{"compound": "BiPd8Te2", "space_group": "Cm", "method": "r2SCAN", "Pd 4d PDOS per atom integrated over occupied states": 9.4, "occupied Pd 4d band centre relative to EF [eV]": -2.83, "Bi 6s PDOS per atom integrated over occupied states": 1.7, "occupied Bi 6s band centre relative to EF [eV]": -11.49, "Bi 6p PDOS per atom integrated over occupied states": 3.1, "occupied Bi 6p band centre relative to EF [eV]": -3.96}
{"compound": "AuGeSc", "space_group": "P6_3mc", "method": "r2SCAN", "mean atoms-in-molecules (AIM) basin volume for Sc [Å³]": 11.3, "mean atoms-in-molecules (AIM) basin volume for Au [Å³]": 25.1, "mean atoms-in-molecules (AIM) basin volume for Ge [Å³]": 19.5}
{"compound": "Y4ZnN3", "space_group": "P63/mmc", "method": "r2SCAN", "partial DOS of Y 4d states at EF per eV and Y atom": 0.40, "partial DOS of Zn 3d states at EF per eV and Zn atom": 0.006, "partial DOS of N 2p states at EF per eV and N atom": 0.038}
{"compound": "BaI8Pb3", "space_group": "R-3m", "method": "r2SCAN+rVV10", "Ba 5p PDOS per atom integrated over occupied states": 6.0, "normalized first moment of the occupied Ba 5p projected density of states about the VBM [eV]": -12.30, "Pb 6s PDOS per atom integrated over occupied states": 2.0, "normalized first moment of the occupied Pb 6s projected density of states about the VBM [eV]": -6.78, "Pb 6p PDOS per atom integrated over occupied states": 1.6, "I 5p PDOS per atom integrated over occupied states": 5.4}
{"compound": "Hf2NTaZr", "space_group": "P4/mmm", "method": "r2SCAN", "partial DOS of Hf 5d states at EF per eV and Hf atom": 0.41, "partial DOS of Zr 4d states at EF per eV and Zr atom": 0.43, "partial DOS of Ta 5d states at EF per eV and Ta atom": 0.86, "partial DOS of N 2p states at EF per eV and N atom": 0.027}
{"compound": "As2AuPd7", "space_group": "I4/mmm", "method": "r2SCAN", "real part of the dielectric function at 633 nm": -4.1, "imaginary relative permittivity (2nk) at 633 nm": 14}
{"compound": "GaPt4Sc2Si3", "space_group": "P-4m2", "method": "r2SCAN", "atomic volume [Å³ per atom]": 16.4}
{"compound": "NiPdSi2Sr", "space_group": "I-4m2", "method": "r2SCAN", "⟨q_Bader⟩(Sr) [e]": 1.37, "⟨q_Bader⟩(Ni) [e]": -0.35, "⟨q_Bader⟩(Pd) [e]": -0.95, "⟨q_Bader⟩(Si) [e]": -0.04}
{"compound": "Ca2Ga4Ni3", "space_group": "Fmmm", "method": "r2SCAN", "mean atoms-in-molecules (AIM) basin volume for Ca [Å³]": 13.2, "mean atoms-in-molecules (AIM) basin volume for Ni [Å³]": 15.4, "mean atoms-in-molecules (AIM) basin volume for Ga [Å³]": 19.8}
{"compound": "Ba2N2O11Ti6", "space_group": "Cm", "method": "r2SCAN", "N 2p PDOS per atom integrated over occupied states": 4.1, "normalized first moment of the occupied N 2p projected density of states about the VBM [eV]": -1.34}
{"compound": "Cl2HPu", "space_group": "R3m", "method": "r2SCAN+rVV10", "magnitude of the Pu spin magnetic moment with spin-orbit coupling [μB]": 4.09, "net spin moment μS from a spin-orbit calculation [μB per formula unit]": 4.84}
{"compound": "Ba3Cr2La2O15Ti3", "space_group": "Cmmm", "method": "r2SCAN+U", "total magnetic moment per atom [Bohr magnetons per atom]": 0.00}
{"compound": "Co16FeNiS16", "space_group": "P4/mmm", "method": "r2SCAN", "partial DOS of Ni 3d states at EF per eV and Ni atom": 0.24, "partial DOS of Co 3d states at EF per eV and Co atom": 0.47, "partial DOS of Fe 3d states at EF per eV and Fe atom": 0.096, "partial DOS of S 3p states at EF per eV and S atom": 0.10}
{"compound": "KNa2NpO5", "space_group": "Immm", "method": "r2SCAN", "calculated direct gap Eg,dir with spin-orbit coupling included [eV]": 1.07}
{"compound": "Ga6PtSr", "space_group": "P4/mmm", "method": "r2SCAN", "E_f [eV per atom]": -0.55}
{"compound": "Al4CuPd3Sr2", "space_group": "P-4m2", "method": "r2SCAN", "real part of the dielectric function at 633 nm": -13, "imaginary relative permittivity (2nk) at 633 nm": 13}